HSE06@PBE run on Hf4Se3S5 in Cm, sheet, 2 layers finished: electron affinity χ = 4.78 eV
PBE run on HfTiCN in R3m, rhombohedral finished: atomic volume = 11.1 Å³ per atom
PET-OMAD-S (machine-learned potential) run on SiC3 in P-4m2, tetragonal finished: max. Γ phonon freq. (computed cell) = 1034 cm-1
r2SCAN run on GaAlSc2SiO8 in Cm, monoclinic (remark: doubtful: it includes the strain energy of another functional's geometry) finished: formation energy = -3.01 eV/atom
PBE run on Nb4C2PS in P-6m2, hexagonal, with +2.4% equibiaxial strain applied parallel to (0001) finished: density of states N(E) averaged over approximately E_F ± 0.4 eV = 0.396 states/eV per atom
PBE run on rhombohedral germanium telluride finished: a-axis lattice constant = 4.224 Å, cell parameter along the c axis = 10.91 Å, ρ = 5.918 g/cm³, mean nearest-neighbor separation = 2.848 Å, mean bond length at the Te site for 3-fold coordination = 2.848 Å; vs measured: a = 4.164, c = 10.69 Å (rhombohedral, 298 K, hexagonal axes), density = 6.19 g/cm³ (rhombohedral)
PBE run on BC2N in P2221, orthorhombic, sulfur-on-nitrogen substitution, dopant: S, 12.5% finished: a-axis lattice constant = 3.677 Å, unit cell dimension b = 3.699 Å, cell parameter along the c axis = 3.666 Å, average nearest-neighbor distance at the 4-coordinate dopant site = 1.800 Å, change in average atomic volume = 5.243 %
WC run on Ti4Zr2TaHfSi8 in Cm, monoclinic (remark: doubtful: it includes the strain energy of another functional's geometry) finished: HfZrTi2Si4–TaZrTi2Si4 mixing energy (Pm endmembers as reference) = -1.123 meV/atom